Calculated properties

1. BAlSb2 (R3m), +1% biaxial strain in the (0001) plane: PBE (remark: doubtful: the average over energy may be far from the value at the Fermi level itself, and can even change the other way) near-Fermi-level density of states (DOS, window half-width ≈ 0.2 eV) 0.039 states/eV per atom
2. orthorhombic barium manganese fluoride BaMnF₄ (Cmc2₁, orthorhombic), spins ferromagnetic: PBE formation energy per atom -3.14 eV per atom
3. tetragonal strontium hafnium niobium oxide Sr₂HfNbO₆ (I4/m, tetragonal), -2.25% biaxial strain in the (100) plane: PBEsol near-Fermi-level density of states (DOS, window half-width ≈ 0.2 eV) 0.229 states/eV per atom, energy relative to the unstrained structure 14.98 meV/atom, half-trace of the in-plane stress tensor (compression negative) -8.158 GPa
4. rhombohedral cadmium zinc sulfide CdZn₂S₃ (R3, rhombohedral), +2% biaxial strain in the (0001) plane: PBE energy relative to the unstrained structure 5.765 meV/atom, half-trace of the in-plane stress tensor (compression negative) 2.225 GPa
5. tetragonal scandium indium nitride ScInN₂ (P4/mmm, tetragonal), -0.75% uniaxial strain along [001]: PET-OMat-S+D3(BJ) (machine-learned potential) volume per atom 12.0 A^3/atom
6. orthorhombic TiTaAl₆ intermetallic (Cmmm, orthorhombic): EAM (force field) bulk modulus B0 96 GPa
7. ScGe₂SbS₅, two-dimensional structure, +2% biaxial strain in its plane: PBE (remark: doubtful) conduction band minimum below the vacuum level 5.68 eV
8. cubic TiFe intermetallic (Pm3̄m, cubic): AM05 calculated energy gap 0.00 eV [lab value: band gap 0 eV (CsCl type, a metal, no gap)]
9. cubic PtAg₃ intermetallic (Pm3̄m, cubic), +2.25% biaxial strain in the (001) plane, other dimensions held: PBE near-Fermi-level density of states (DOS, window half-width ≈ 0.2 eV) 0.324 states/eV per atom, ⟨vF⟩ 8.794 10⁵ m/s
10. tetragonal sodium mercury oxide Na₂HgO₂ (I4/mmm, tetragonal): HSE06@PBE calculated energy gap 3.19 eV
11. thallium bromide TlBr, two-dimensional structure, +3.2% biaxial strain in its plane: PW91 VBM depth below vacuum 5.70 eV
12. rhombohedral magnesium zinc oxide Mg₃Zn₂O₅ (R3̄m, rhombohedral), -1% uniaxial strain along [1-100]: SevenNet-l3i5 (machine-learned potential) energy relative to the unstrained structure 0.673 meV/atom, uniaxial tensile stress (negative in compression) -2.206 GPa